{"formula": "gaseous SiH(NsBu2)", "case": "name: (di-sec-butylamido)hydridosilicon", "xc": "PBE0-D3(BJ)//ωB97X-D3(BJ)", "remark": "not checked against measurements; more diffuse functions might bind the anion more", "EA_ad [eV]": 0.24, "vertical detachment energy of the anion [eV]": 0.36}
{"formula": "aqueous conversion of [Ni(C6H5O7)(H2O)3]⁻ (octahedral, triplet, ligand bound by 1 alcohol OH and 2 carboxyl O, protonated at coordinated alcohol O) to [Ni(C6H5O7)(H2O)4]⁻ (octahedral, triplet, ligand bound by 1 alcohol OH and 1 carboxyl O, protonated at coordinated alcohol O)", "case": "balanced by liquid water; ligand, in any protonation state: citrate", "xc": "r2SCAN-D4/SMD//B3LYP-D4 with no outer waters", "remark": "not checked against measurements", "ΔG° at 25 °C [kJ mol⁻¹]": 29.8}
{"formula": "free-standing (001) slab of polar orthorhombic (Pca21) HfO2 with 4 cation layers", "case": "Ps along c, 1 × (OH⁻ on the + face, H⁺ on the − face) adsorbed per cell of area 26 Å²", "xc": "one-shot HSE06 on r2SCAN+rVV10 orbitals and geometries", "remark": "not checked against measurements; sensitive to the arrangement of H; the k-mesh can miss a band edge", "IE (positive polar face) [eV]": 7.16, "ionization energy of the negative polar surface [eV]": 7.18, "EA of the positively polarized surface [eV]": 2.07, "EA (negative polar face) [eV]": 2.09, "calculated band gap Eg (counting any surface states) [eV]": 5.09}
{"formula": "Ga(NEt2)3 adsorbed on α-cristobalite SiO2(101) with 4.9 single silanols per nm²", "case": "0.61 intact molecules per nm²", "xc": "r2SCAN+rVV10", "remark": "this method missed its lab check; counts from the monomer, though the vapour can be largely dimers; at best metastable, as a reacted form is lower in r2SCAN+rVV10", "binding energy to the surface (negative if bound) [eV]": -1.36}
{"formula": "α-Al2O3", "sg": "#167", "case": "Ag_Al, most favourable atomic arrangement for each defect charge", "xc": "DD-r2SCAN", "remark": "the supercell may bias an open shell's anisotropy; not checked against measurements", "dE_f/dε for biaxial strain in the (001) plane, tension positive, q = 0 [meV/%]": -251, "∂E_form/∂ε for [100] uniaxial loading with free lateral relaxation, tensile strain positive, charge 0 [meV/%]": -89}
{"formula": "cubic Al", "sg": "#225", "case": "Cd solute atom at an Al lattice site, coherent TB on (111),", "xc": "r2SCAN (VASP)", "V_rel (far from the fault) [Å³]": 7.0}
{"formula": "the gas-phase reaction CH3C(CH2)NCCH2 → CH3CCH2 + CH2CN", "xc": "CCSD(T)//PBE0-D3(BJ)", "remark": "not checked against measurements", "ΔrH(298 K) [kJ mol⁻¹]": 270.0}
{"formula": "gas-phase reaction Fe(CO)4(py) → Fe(CO)4 + pyridine", "case": "py: pyridine", "xc": "r2SCAN-D4//PBE0-D3(BJ)", "remark": "this method missed its lab check; a ground state's spin is unsure", "BDE_298 [kJ mol⁻¹]": 127.8}